With r²SCAN, we obtain for a (1 1 0)-oriented surface of triclinic Ga7RhO12 (gallium rhodium oxide) (P-1) a surface energy of 0.8 J/m². With r²SCAN, we obtain for ScV2O4 (Cmmm) a largest atomic moment of 1.78 μB, a magnetisation of 0.00 T, a size of the spin polarisation at Fermi level of 0.00 % and a lead of parallel spins over the best other order of -169.1 meV per magnetic atom. With r²SCAN, we obtain for monoclinic Sn7Ti3ScSbO16 (P2/m) (remark: with spin-orbit coupling) an energy above competing phases of 53 meV/atom. With r²SCAN+U, we obtain for monoclinic VSbO5 (C2/c) a theoretical band gap of 2.4 eV. With HSE06 with spin-orbit coupling, we obtain for Pb3As2S8 (R-3c) an excess of the least direct gap over the band gap by HSE06 with spin-orbit coupling of 0.19 eV and a narrowing of HSE06's band gap by spin-orbit coupling of 0.26 eV. Calculations on triclinic AlGaGeO5 (P-1) with r²SCAN+rVV10 yield a volume of 10 Å³ per atom. Calculations on a (2 2 1)-oriented surface of cubic Mo2Be3Si (molybdenum beryllium silicide) (P4332) with r²SCAN yield a surface energy of 2.7 J/m². Calculations on rhombohedral ScRhO3 (scandium rhodium oxide) (R-3) with r²SCAN yield a volume of 11 Å³ per atom. Calculations on monoclinic PuB2O6 (C2/c) with r²SCAN+rVV10 yield a volume of 12 Å³ per atom. With HSE, we obtain for orthorhombic Pr3Tb3Al2Br6 (praseodymium terbium aluminum bromide) (Fmmm) (remark: 4f levels left out) a theoretical band gap of 0.0 eV. Calculations on YMgAlSiO6 (Ibca) with r²SCAN yield a shear modulus of 95 GPa and a Young's modulus of 241 GPa. With r²SCAN, we obtain for tetragonal intermetallic Hf2Pd5Au (P4/mmm) a formation energy of -0.7 eV per atom.